DFT results

1. BuPO3H2 adsorbed on dried amorphous SiO2, with strained, exposed Si and 1.4 free OH per nm², coverage 0.69 per nm², intact: r2SCAN+rVV10 (remark: this method missed its lab check; one small patch, and a learned potential made the glass; the surface is metastable, as it has a lower form; at best metastable, as a reacted form is lower in r2SCAN+rVV10) adsorption energy, negative when adsorption is favourable -2.48 eV
2. AlMe3 adsorbed on bare C54-TiSi2(001), coverage 0.64 per nm², intact: rev-vdW-DF2 (remark: not checked against measurements; the thin slab distorts; counts from the monomer, though the vapour can be largely dimers; the surface is metastable, as it has a lower form; a bond of the surface opens) adsorption energy, negative when adsorption is favourable -1.71 eV
3. SiMe4 adsorbed on bare TiN(100), coverage 0.86 per nm², intact: rev-vdW-DF2 (remark: the same calculation in r2SCAN+rVV10 missed its lab check) adsorption energy, negative when adsorption is favourable -0.44 eV
4. octafluorocyclobutane adsorbed on bare Si0.5Ge0.5(100), with buckled dimers (p(2×2)), coverage 0.82 per nm², intact: RPBE-D3//r2SCAN+rVV10 (remark: the same calculation in r2SCAN+rVV10 missed its lab check; one random arrangement of the alloy) adsorption energy, negative when adsorption is favourable -0.22 eV
5. atomic O adsorbed on hydroxylated rutile SnO2(110), with 4.7 terminal OH and 4.7 bridging OH per nm², coverage 0.78 per nm²: r2SCAN+rVV10 (remark: not checked against measurements; depends on the slab's thickness; at best metastable, as a reacted form is lower in r2SCAN+rVV10; a bond of the surface opens) adsorption energy, negative when adsorption is favourable -1.41 eV, adsorption energy referenced to half a gas-phase O2 molecule 1.42 eV
6. AlI/Mo(111): rev-vdW-DF2 (remark: this method missed its lab check) surface binding energy of the adsorbate, Eb (negative if bound) -3.83 eV, formation energy E_f with respect to solid aluminum and gaseous HI and H2 -3.34 eV
7. Hf(NMe2)4 adsorbed on bare α-MoO3(010), coverage 0.77 per nm², intact: HSE06-D3//r2SCAN+rVV10 (remark: not checked against measurements; the program warned about an electronic state; the gap nearly closes, so it's sensitive to the cell and method) adsorption energy, negative when adsorption is favourable -1.42 eV
8. AlCl3 adsorbed on amorphous Si3N4 with 4.3 F and 4.3 NH per nm², coverage 0.86 per nm², intact: rev-vdW-DF2//r2SCAN+rVV10 (remark: not checked against measurements; one small patch, and a learned potential made the glass; counts from the monomer, though the vapour can be largely dimers; the surface is metastable, as it has a lower form) adsorption energy, negative when adsorption is favourable -1.55 eV
9. AlMe3 adsorbed on AlN(0001), with OH on three in four of the top Al atoms and H2O on the rest, coverage 1.00 per nm², intact: HSE06-D3//r2SCAN+rVV10 (remark: not checked against measurements; the slab has an unscreened polarization field; counts from the monomer, though the vapour can be largely dimers; the surface is metastable, as it has a lower form) adsorption energy, negative when adsorption is favourable -1.39 eV
10. O2 on Ir(111) in the presence of preadsorbed acac (1.9 ligands/nm²), 1.61 nm² cell, acac: acetylacetonate: rev-vdW-DF2 (remark: this method missed its lab check on clean surfaces; an adsorbed state may be short-lived) surface binding energy of the adsorbate, Eb (negative if bound) -1.88 eV
11. C5Me5H adsorbed on bare Cu(111), coverage 1.14 per nm², intact: rev-vdW-DF2 (remark: the same calculation in r2SCAN+rVV10 missed its lab check) adsorption energy, negative when adsorption is favourable -0.95 eV
12. WO2Cl* on Si-terminated t-WSi2(112): optB88-vdW//rev-vdW-DF2 (remark: the same calculation in rev-vdW-DF2 missed its lab check) surface binding energy of the adsorbate, Eb (negative if bound) -4.72 eV, formation energy ΔEf with respect to solid tungsten and gaseous HCl, H2O and H2 -3.30 eV
13. GaMe3 adsorbed on amorphous Al2O3 with 7.2 OH per nm², coverage 0.90 per nm², intact: ωB97M-V//r2SCAN+rVV10 (remark: not checked against measurements; one small patch, and a learned potential made the glass; the surface is metastable, as it has a lower form; a bond of the surface opens) adsorption energy, negative when adsorption is favourable -1.34 eV
14. CoCp(CO)2 adsorbed on Si(100)-(2×1), with one OH and one H on each dimer, and every OH on the same side of the row, coverage 0.85 per nm², intact: rev-vdW-DF2//r2SCAN+rVV10 (remark: not checked against measurements) adsorption energy, negative when adsorption is favourable -0.55 eV
15. tBuCOOH adsorbed on bare RuO2(110), coverage 0.85 per nm², intact: vdW-DF2 (remark: the same calculation in r2SCAN+rVV10 missed its lab check; at best metastable, as a reacted form is lower in r2SCAN+rVV10) adsorption energy, negative when adsorption is favourable -0.65 eV
16. SiCl3CH3 adsorbed on the (10-12) facet of TaSi2 with Si as the terminating layer: r2SCAN+rVV10//rev-vdW-DF2 (remark: the same calculation in rev-vdW-DF2 missed its lab check) surface binding energy of the adsorbate, Eb (negative if bound) -0.44 eV, formation energy relative to CH4(g), SiH4(g), HCl(g) and H2(g) -2.93 eV